{"formula": "Mo3Ni4V8W", "sg": "I4/mmm", "xc": "r2SCAN", "remark": "doubtful: the cell and its end members may not have kept one structure", "mixing energy relative to V2MoNi and V2WNi in the P4/mmm structure [meV atom⁻¹]": 0.095}